{"compound": "Ba-doped, O-deficient tetragonal ZrO2 (P42/nmc) with Ba on 3.12% of cation sites and compensating vacancies on 1.56% of O sites", "system": "in-plane cell vectors of the polar phase's (001) plane scaled by 0% biaxial strain, own orientation of lowest energy, one special quasi-random Zr31BaO63 cell", "method": "r2SCAN+rVV10", "mean Born dynamical charge of Ba [e]": 2.83, "mean Born dynamical charge of Zr [e]": 5.40, "mean Born dynamical charge of O [e]": -2.70}